| Formula | Symmetry | System | Method | Remark | E_f [eV/atom] |
|---|---|---|---|---|---|
| BiAsSe2Te | R3m | - | PET-OMAD-S+D3(BJ) (machine-learned potential) | - | -0.2 |
| InSbSe3 | C2/m | - | r²SCAN+rVV10 | doubtful: it includes the strain energy of another functional's geometry | -0.5 |
| trigonal Ba2 I1 Sb1 | P3m1 | - | PET-OMat-S (machine-learned potential) | - | -1.4 |
| In1 Sb3 Te6 | - | 2D sheet | PW91 | doubtful: it includes the strain energy of another functional's geometry | -0.1 |
| orthorhombic Pd1 Si1 W1 | Pnma | - | MACE-MPA-0 (machine-learned potential) | - | -0.3 |
| tetragonal Co1 Fe1 Mn1 Pt1 | P4mm | - | MACE-MPA-0 (machine-learned potential) | - | -0.1 |
| orthorhombic Al1 Cu1 Ga1 | Fmmm | - | PBEsol | - | -0.1 |
| tetragonal Ag1 Al1 O6 Ti2 | P4/mmm | - | PBEsol | doubtful: it includes the strain energy of another functional's geometry | -2.2 |